Calculated properties

Calculations on SrPb3Se4 [Cmmm] with HLE17 yield a calculated E_g of 1.48 eV.
With r2SCAN, we obtain for Sn3Si6C [Imm2] a maximum first-shell Sn–neighbour separation r_max of 2.566 Å.
Calculations on Na3Rb2CsSb2 [R-3m] with HSE06 yield a volume of 43.8 A^3/atom.
Calculations on Zn2GeSiN4 [I-4] (-3% biaxial strain in the (001) plane, other dimensions held) with PET-MAD-S 1.6 (machine-learned potential) yield an energy difference ΔE with respect to the unstrained lattice of 27.54 meV atom⁻¹ and an average in-plane stress (tensile positive) of -14.62 GPa.
Calculations on Cs2Sr2AsBi [P4mm] with r2SCAN+D3(BJ)+SOC yield a volume of 44.8 A^3/atom.
Calculations on MgPb2S3 [P-3m1] with LDA yield a calculated minimum direct band gap of 0.622 eV.
Calculations on Sc3AsS2 [C2/m] with BLYP yield a N(E) within ~0.4 eV of E_F of 0.483 states/eV per atom.
Calculations on ScLuS2Cl2 [Pmm2] with r2SCANh yield a calculated E_g of 3.14 eV.
Calculations on YScN2 [P2/m] with r2SCAN yield a polycrystalline transverse sound velocity of 5.218 km s⁻¹ and an elastic Debye temperature θ_D of 727.4 K.
With PET-OMAD-S (machine-learned potential), we obtain for AlAu2Cd [Cm] a bulk modulus K of 108 GPa.
With r2SCAN, we obtain for HfLaBa2O6 [C2/m] a N(E) within ~0.4 eV of E_F of 0.897 states/eV per atom.
Calculations on NaAg3ZrS4 [P-43m] with PBEsol yield a bulk modulus K of 40 GPa.